DFT results

Calculations on an F atom (bonded to C; F-C 1.32 Å; one of 2 alike) of intact adsorbed hexafluoroacetylacetone (enol) on bare monoclinic HfO2(001) (coverage 0.95 per nm²) with r²SCAN ΔSCF on r²SCAN+rVV10 geometries (remark: not checked against measurements; the surface is metastable, as it has a lower form; at best metastable, as a reacted form is lower; a bond of the surface opens) yield a F 1s binding energy shift with respect to F bonded to C in Hhfac vapor, average of 3 like atoms of -0.27 eV, an initial-state part of the F 1s shift (relative to F bonded to C in gaseous Hhfac, a mean over 3 such atoms) of 0.71 eV and a final-state (screening) part of the F 1s shift (relative to F bonded to C in gaseous Hhfac, a mean over 3 such atoms) of -0.98 eV.
Calculations on an F atom (in C5HF6O2; bonded to C; one of 6 alike) of reacted hexafluoroacetylacetone (enol) (split into C5HF6O2 (on In) and H (on O)) on bixbyite (Ia-3) In2O3 with a hydroxylated (111) face carrying bridging OH at an areal density of 3.4 nm⁻² (coverage 0.56 × 10¹⁴ cm⁻²) with HSE06 ΔSCF on r²SCAN+rVV10 geometries (remark: not checked against measurements; other products may be lower) yield a F 1s binding energy shift with respect to F bonded to C in Hhfac vapor, average of 6 like atoms of -1.93 eV.
With PBEsol ΔSCF on r²SCAN+rVV10 geometries, we obtain for an F atom (bonded to C, and to Si of the surface) of intact adsorbed CHF3 on clean β-Si3N4(0001) slab (coverage 0.67 × 10¹⁴ cm⁻²) (remark: not checked against measurements; the surface is metastable, as it has a lower form; at best metastable, as a reacted form is lower; less sure, as electrons probably drifted into a level that the hole pulls down) a chemical shift ΔEb of the fluorine 1s binding energy relative to fluorine bonded to carbon in CHF3 vapour of -0.65 eV.